DFT results

tetragonal yttrium oxytelluride (Y2O2Te) in I4/mmm by r2SCAN+rVV10 → net magnetization 0.00 μ_B/atom
tetragonal intermetallic MnOs in P4/mmm by PBEsol → net magnetization 0.00 μ_B/atom
tetragonal Rb3AuHfF6 (rubidium gold hafnium fluoride) in P4/mbm by r²SCAN → net magnetization 0.00 μ_B/atom
Y2B3C2 in Cmmm by r2SCAN+rVV10 → net magnetization 0.00 μ_B/atom
tetragonal Li2PdH4 (lithium palladium hydride) in I4/mmm by r²SCAN → net magnetization 0.00 μ_B/atom
orthorhombic CuNH2 in Cmcm by optB86b-vdW → net magnetization 0.00 μ_B/atom
AgScF6 in P-1 by r2SCAN+rVV10 → net magnetization 0.00 μ_B/atom
rhombohedral Li7Zn6BeN7 (lithium zinc beryllium nitride) in R3 by HSE06 → net magnetization 0.00 μ_B/atom
monoclinic RbW2SbO8 in P2/c by r2SCAN+rVV10 → net magnetization 0.00 μ_B/atom
SnI2 in Pnma by optB88-vdW → net magnetization 0.00 μ_B/atom
rhombohedral La3Ru2CuI (lanthanum ruthenium copper iodide) in R3m by r²SCAN → net magnetization 0.00 μ_B/atom
LiSi2N3 in Cmc21 by r²SCAN → net magnetization 0.00 μ_B/atom